Simulation summary

We ran PBEsol with a finer k-mesh on r²SCAN+rVV10 geometries on a shorted capacitor of polar (Pca21) Hf0.5Zr0.5O2 (111) between Ru(0001) electrodes (6 cation planes thick, ordered alloy, at +1% biaxial strain, hcp Ru strained to fit the film, abrupt single-domain model, polarization counted from cubic fluorite) (remark: the same calculation in HSE06 missed its lab check) and found that its Φn (P pointing away from the interface) is 1.56 eV, its electron barrier Φe at the interface with positive bound polarization charge is 1.74 eV, its hole SBH at the interface on the tail side of the polarization vector is 2.42 eV and its Φp (P pointing toward the interface) is 2.24 eV.
When a shorted capacitor of wurtzite GaN (0001) between N-ended HfN(111) electrodes (8 cation planes thick, rock-salt HfN strained to fit the film, abrupt single-domain model) is calculated with RPBE on r²SCAN+rVV10 geometries (remark: the same calculation in HSE06 missed its lab check; an electrode reconstructed; sensitive to the k-mesh; a band edge is near the Fermi level in r2SCAN+rVV10, so carriers may spill into the film; in GaN, electron barriers came out too high and hole barriers too low), the Φn (P pointing away from the interface) is 0.01 eV, the electron barrier Φe at the interface with positive bound polarization charge is 0.35 eV, the hole SBH at the interface on the tail side of the polarization vector is 1.99 eV and the Φp (P pointing toward the interface) is 1.65 eV.
We ran PBEsol on r²SCAN+rVV10 geometries on a tetragonal P4mm BaTiO3(001) ferroelectric capacitor with Fe(001) electrodes under short-circuit boundary conditions (17 cation planes with TiO2 outermost, Fe in the bcc structure strained to the film's in-plane cell, sharp-interface monodomain model) (remark: the same calculation in HSE06 missed its lab check; carriers spilled into the film in r2SCAN+rVV10, so barriers and fields reflect a pinned band edge, not the interface) and found that its Φn (P pointing away from the interface) is 0.06 eV, its electron barrier Φe at the interface with positive bound polarization charge is -0.22 eV, its hole SBH at the interface on the tail side of the polarization vector is 1.76 eV and its Φp (P pointing toward the interface) is 2.04 eV.
When a shorted capacitor of tetragonal (P4mm) BaTiO3 (001) between RuO2-ended SrRuO3(001) electrodes (17 cation planes thick, ending in BaO, cubic perovskite SrRuO3 strained to fit the film, abrupt single-domain model, with La in place of all the outermost cations at its top interface, polarized away from the top interface, reached by spontaneous reversal from the opposite polarity) is calculated with PBEsol with a finer k-mesh on r²SCAN+rVV10 geometries (remark: the same calculation in HSE06 missed its lab check; sensitive to spin; a band edge is near the Fermi level in r2SCAN+rVV10, so carriers may spill into the film), the Φn (P pointing away from the interface) is 0.21 eV, the electron barrier Φe at the interface with positive bound polarization charge is -0.01 eV, the hole SBH at the interface on the tail side of the polarization vector is 1.61 eV and the Φp (P pointing toward the interface) is 1.83 eV.
We ran r²SCAN+rVV10 on a short-circuited CoAl/KNbO3/CoAl (001) heterostructure with Co-terminated CoAl and with KNbO3 in the tetragonal P4mm phase (film: 17 cation layers, termination: NbO2, electrodes: CoAl (CsCl prototype) strained to the film, model: abrupt single-domain) (remark: the same calculation in HSE06 missed its lab check; sensitive to the k-mesh; carriers spilled into the film in r2SCAN+rVV10, so barriers and fields reflect a pinned band edge, not the interface) and found that its Φn (P pointing away from the interface) is 0.48 eV, its electron barrier Φe at the interface with positive bound polarization charge is -0.34 eV, its hole SBH at the interface on the tail side of the polarization vector is 1.49 eV and its Φp (P pointing toward the interface) is 2.32 eV.
When a shorted Mo(110)/t-Hf0.5Zr0.5O2(100) (P42/nmc)/Mo(110) capacitor (8 cation planes thick, ordered alloy, clamped to the polar phase's lattice, pseudocubic indices, fourfold axis in the plane along the polar phase's long axis, bcc Mo strained to fit the film, abrupt single-domain model) is calculated with HSE06 band edges on the r²SCAN+rVV10 line-up (remark: this method missed its lab check), the average electron Schottky barrier of the top and bottom interfaces is 1.60 eV and the hole barrier height averaged over both interfaces is 4.35 eV.
We ran HSE06 band edges on the r²SCAN+rVV10 line-up on a tetragonal P4mm PbTiO3(001) ferroelectric capacitor with Pt(001) electrodes under short-circuit boundary conditions (17 cation planes thick, ending in TiO2, fcc Pt strained to fit the film, abrupt single-domain model, with Hf in place of all the outermost cations at its top interface, polarized away from the top interface) (remark: this method missed its lab check) and found that its Φn (P pointing away from the interface) is 1.04 eV, its electron barrier Φe at the interface with positive bound polarization charge is 1.00 eV, its hole SBH at the interface on the tail side of the polarization vector is 1.90 eV and its Φp (P pointing toward the interface) is 1.94 eV.
When a wurtzite Al0.67Sc0.33N(0001) thin-film capacitor with its top and bottom Pt(111) electrodes shorted together (8 cation planes thick, ordered alloy with zigzag chains of the rarer cation, fcc Pt strained to fit the film, abrupt single-domain model, with Al in place of all the outermost cations at its top interface, polarized toward the top interface) is calculated with r²SCAN+rVV10 (remark: the same calculation in HSE06 missed its lab check), the Φn (P pointing away from the interface) is 1.74 eV, the electron barrier Φe at the interface with positive bound polarization charge is 1.92 eV, the hole SBH at the interface on the tail side of the polarization vector is 1.50 eV and the Φp (P pointing toward the interface) is 1.32 eV.
When a short-circuited W(110)/Hf0.5Zr0.5O2(001)/W(110) capacitor with a polar Pca2_1 film (thickness: 8 cation planes, alloy: ordered, electrodes: bcc W strained to the film, model: abrupt, single-domain, P reference: cubic fluorite, top interface: 100% Y on the outermost cation sites and 1/2 O removed per site, P direction: top to bottom) is calculated with RPBE on r²SCAN+rVV10 geometries (remark: the same calculation in HSE06 missed its lab check), the Φn (P pointing away from the interface) is 2.37 eV, the electron barrier Φe at the interface with positive bound polarization charge is 1.73 eV, the hole SBH at the interface on the tail side of the polarization vector is 1.79 eV and the Φp (P pointing toward the interface) is 2.43 eV.
We ran PBEsol with a finer k-mesh on r²SCAN+rVV10 geometries on a short-circuited IrAl/KNbO3/IrAl (001) heterostructure with Ir-terminated IrAl and with KNbO3 in the tetragonal P4mm phase (film: 17 cation layers, termination: KO, electrodes: IrAl (CsCl prototype) strained to the film, model: abrupt single-domain) (remark: the same calculation in HSE06 missed its lab check; the electrode is strained by up to 6.1%; sensitive to the k-mesh; carriers spilled into the film in r2SCAN+rVV10, so barriers and fields reflect a pinned band edge, not the interface) and found that its Φn (P pointing away from the interface) is 0.25 eV, its electron barrier Φe at the interface with positive bound polarization charge is -0.20 eV, its hole SBH at the interface on the tail side of the polarization vector is 1.29 eV and its Φp (P pointing toward the interface) is 1.74 eV.
When a (001)-oriented SrMoO3/P4mm-BaTiO3/SrMoO3 heterostructure with MoO2-terminated electrodes under short-circuit boundary conditions (ferroelectric thickness 17 cation layers, BaO terminal planes, cubic perovskite SrMoO3 contacts strained to match the film, ideally abrupt interfaces, one domain) is calculated with PBEsol with a finer k-mesh on r²SCAN+rVV10 geometries (remark: the same calculation in HSE06 missed its lab check; carriers spilled into the film in r2SCAN+rVV10, so barriers and fields reflect a pinned band edge, not the interface), the Φn (P pointing away from the interface) is 0.17 eV, the electron barrier Φe at the interface with positive bound polarization charge is -0.27 eV, the hole SBH at the interface on the tail side of the polarization vector is 1.64 eV and the Φp (P pointing toward the interface) is 2.08 eV.
When (0001)-oriented wurtzite GaN between short-circuited nitrogen-terminated NbN(111) electrodes (monodomain ferroelectric 8 cation layers thick, rocksalt-structured NbN strained to be commensurate with it, sharp interfaces) is calculated with PBEsol on r²SCAN+rVV10 geometries (remark: the same calculation in HSE06 missed its lab check; in GaN, electron barriers came out too high and hole barriers too low), the Φn (P pointing away from the interface) is 1.23 eV, the electron barrier Φe at the interface with positive bound polarization charge is 0.89 eV, the hole SBH at the interface on the tail side of the polarization vector is 0.69 eV and the Φp (P pointing toward the interface) is 1.04 eV.
When a shorted metal-ferroelectric-metal structure of Pca2_1 Hf0.5Zr0.5O2(001) with Ti-terminated TiN(111) as top and bottom electrodes (8 cation planes thick, ordered alloy, at -2% biaxial strain, rock-salt TiN strained to fit the film, abrupt single-domain model, polarization counted from cubic fluorite) is calculated with HSE06 band edges on the r²SCAN+rVV10 line-up (remark: this method missed its lab check), the Φn (P pointing away from the interface) is 1.43 eV, the electron barrier Φe at the interface with positive bound polarization charge is 1.00 eV, the hole SBH at the interface on the tail side of the polarization vector is 4.35 eV and the Φp (P pointing toward the interface) is 4.78 eV.
When (0001)-oriented wurtzite Al0.67Sc0.33N between short-circuited tantalum-terminated TaC(111) electrodes (8-cation-plane alloy slab with ordered zigzag chains of the minor cation, TaC in the NaCl structure epitaxially strained to the slab, atomically abrupt contacts, no domain walls) is calculated with r²SCAN+rVV10 (remark: the same calculation in HSE06 missed its lab check; carriers spilled into the film in r2SCAN+rVV10, so barriers and fields reflect a pinned band edge, not the interface), the Φn (P pointing away from the interface) is 0.88 eV, the electron barrier Φe at the interface with positive bound polarization charge is -0.35 eV, the hole SBH at the interface on the tail side of the polarization vector is 2.04 eV and the Φp (P pointing toward the interface) is 3.27 eV.
We ran PBEsol with a finer k-mesh on r²SCAN+rVV10 geometries on a wurtzite AlN(0001) thin film sandwiched between CoSi2(110) electrodes under short-circuit conditions (CaF₂-structure CoSi2 strained onto a film of 8 cation planes, atomically abrupt contacts, single-domain state) (remark: the same calculation in HSE06 missed its lab check) and found that its Φn (P pointing away from the interface) is 1.36 eV, its electron barrier Φe at the interface with positive bound polarization charge is 2.38 eV, its hole SBH at the interface on the tail side of the polarization vector is 2.89 eV and its Φp (P pointing toward the interface) is 1.87 eV.
We ran TASK on r²SCAN+rVV10 geometries on a wurtzite Al0.67Sc0.33N(0001) thin-film capacitor with its top and bottom Al(111) electrodes shorted together (8 cation planes thick, ordered alloy with zigzag chains of the rarer cation, fcc Al strained to fit the film, abrupt single-domain model, with 1/3 H added for each outermost cation at its top interface, polarized toward the top interface) (remark: the same calculation in HSE06 missed its lab check; an electrode reconstructed) and found that its Φn (P pointing away from the interface) is 1.16 eV, its electron barrier Φe at the interface with positive bound polarization charge is 1.26 eV, its hole SBH at the interface on the tail side of the polarization vector is 2.76 eV and its Φp (P pointing toward the interface) is 2.66 eV.